Simulation summary

AgPd2Mg7 (P3m1) by MACE-MPA-0 (machine-learned potential) → G_VRH 19.04 GPa, Young's modulus (Voigt–Reuss–Hill average) 50.29 GPa, elastic constant C11 77.80 GPa, elastic constant C12 43.84 GPa, elastic constant C13 27.21 GPa, elastic constant C33 72.12 GPa
ULa3As4 (Pm-3m) by SevenNet-0 (machine-learned potential) → G_VRH 28.80 GPa, Young's modulus (Voigt–Reuss–Hill average) 75.09 GPa, Γ-point frequency of the computational cell's topmost phonon branch 143.8 cm⁻¹, mixing energy relative to UAs and LaAs in the Fm-3m structure 32.67 meV atom⁻¹, isotropic Poisson ratio (VRH) 0.304, longitudinal wave speed c_L in a polycrystal 3.818 km s⁻¹
Cr2W (P6_3/mmc) by PET-OMat-S (machine-learned potential) → G_VRH 56.16 GPa, Young's modulus (Voigt–Reuss–Hill average) 156.3 GPa, elastic constant C11 334.2 GPa, elastic constant C12 202.4 GPa, elastic constant C13 186.7 GPa, elastic constant C33 339.1 GPa
Pt6Y2Si (R-3m) by PET-OMAD-S (machine-learned potential) → G_VRH 62.29 GPa, Young's modulus (Voigt–Reuss–Hill average) 167.5 GPa, elastic constant C11 279.7 GPa, elastic constant C12 126.7 GPa, elastic constant C13 138.0 GPa, elastic constant C33 249.3 GPa
WTa11 (Cmmm) by PET-OMat-S (machine-learned potential) → G_VRH 37.95 GPa, Young's modulus (Voigt–Reuss–Hill average) 106.8 GPa, isotropic Poisson ratio (VRH) 0.407, longitudinal wave speed c_L in a polycrystal 3.809 km s⁻¹, polycrystalline shear wave velocity 1.509 km s⁻¹, Debye temperature Θ_D from the average sound velocity 194.1 K
Co3Ni5 (P2/m) by SevenNet-l3i5 (machine-learned potential) → G_VRH 103.2 GPa, Young's modulus (Voigt–Reuss–Hill average) 266.8 GPa, isotropic Poisson ratio (VRH) 0.293, longitudinal wave speed c_L in a polycrystal 6.227 km s⁻¹, polycrystalline shear wave velocity 3.371 km s⁻¹, Debye temperature Θ_D from the average sound velocity 507.5 K
Ta6MnFeIr8 (Immm) by PET-OMat-S (machine-learned potential) → G_VRH 100.4 GPa, Young's modulus (Voigt–Reuss–Hill average) 264.0 GPa, Γ-point frequency of the computational cell's topmost phonon branch 234.5 cm⁻¹, mixing energy relative to Ta3MnIr4 and Ta3FeIr4 in the Cmmm structure 0.158 meV atom⁻¹, isotropic Poisson ratio (VRH) 0.315, longitudinal wave speed c_L in a polycrystal 4.492 km s⁻¹
Ge2CSn3Si2 (Cm) by PET-MAD-S 1.6 (machine-learned potential) → G_VRH 44.26 GPa, Young's modulus (Voigt–Reuss–Hill average) 111.3 GPa, Γ-point frequency of the computational cell's topmost phonon branch 667.4 cm⁻¹, mixing energy relative to Ge3Sn3Si2 and C3Sn3Si2 in the Cm structure 47.24 meV atom⁻¹, isotropic Poisson ratio (VRH) 0.257, empirically estimated Vickers hardness 6.683 GPa